Computed values

We ran r²SCAN+rVV10 on orthorhombic C$_5$H$_5$Cs [Pnma] and found that its B$_0$ is 13 GPa.
We ran r²SCAN+rVV10 on monoclinic CoPdTe$_4$ [C2/m] and found that its B$_0$ is 56 GPa.
When Ca4As2S [I-42d] is calculated with r²SCAN, the B$_0$ is 47 GPa.
We ran r²SCAN on hexagonal PbPdY [P$\bar{6}$2m] and found that its B$_0$ is 92 GPa.
When monoclinic MoS$_6$V$_2$ [C2/m] is calculated with r²SCAN+rVV10, the B$_0$ is 46 GPa.
We ran r²SCAN on PdPtSi2 [P21/m] and found that its B$_0$ is 175 GPa.
When BaPd4B [P6/mmm] is calculated with r²SCAN, the B$_0$ is 116 GPa.
When cubic CaInMgY [F$\bar{4}$3m] is calculated with r²SCAN, the B$_0$ is 44 GPa.